{"formula": "Ni4Pt5", "sg": "I4/mmm", "xc": "r2SCAN", "net magnetic moment [μB per atom]": 0.53}
{"formula": "Nb3Tc", "sg": "P4/mmm", "xc": "r2SCAN", "net magnetic moment [μB per atom]": 0.00}
{"formula": "Ni5Pd3", "sg": "P4/mmm", "xc": "r2SCAN", "remark": "the magnetic order is undecided", "net magnetic moment [μB per atom]": 0.56}
{"formula": "NaCeMo2O8", "sg": "I-4", "xc": "r2SCAN", "remark": "the magnetic order is undecided", "net magnetic moment [μB per atom]": 0.08}
{"formula": "CaCd4Te5", "sg": "P3m1, trigonal", "xc": "PBEsol", "net magnetic moment [μB per atom]": 0.00}
{"formula": "YPt8P2", "sg": "C2/m, monoclinic", "xc": "r2SCAN", "net magnetic moment [μB per atom]": 0.00}
{"formula": "Y3Pd12Bi", "sg": "P4/mmm, tetragonal", "xc": "r2SCAN", "net magnetic moment [μB per atom]": 0.00}
{"formula": "TiTaB4", "sg": "P6/mmm, hexagonal", "xc": "r2SCAN", "net magnetic moment [μB per atom]": 0.00}
{"formula": "CrGe15Te8Se8", "sg": "P1, triclinic", "xc": "r2SCANh", "net magnetic moment [μB per atom]": 0.12}
{"formula": "Pt6Cu5As", "sg": "C2/m", "xc": "r2SCAN", "net magnetic moment [μB per atom]": 0.00}
{"formula": "Sr4Ca3Co4Sn(PO4)8", "sg": "P1, triclinic", "xc": "r2SCAN+U", "net magnetic moment [μB per atom]": 0.00}
{"formula": "MnPtZn2", "sg": "Pmmn, orthorhombic", "xc": "r2SCAN", "net magnetic moment [μB per atom]": 0.00}
{"formula": "YMg16In7P8N32", "sg": "Cm, monoclinic", "xc": "r2SCANh", "net magnetic moment [μB per atom]": 0.00}
{"formula": "Ti3AlN", "sg": "Cmcm, orthorhombic", "xc": "r2SCAN", "net magnetic moment [μB per atom]": 0.00}
{"formula": "Sn2Nb2O7", "sg": "Cmc21, orthorhombic", "xc": "HSE06", "net magnetic moment [μB per atom]": 0.00}
{"formula": "LiNi2O4", "sg": "Imma, orthorhombic", "xc": "r2SCAN+U+rVV10", "net magnetic moment [μB per atom]": 0.14}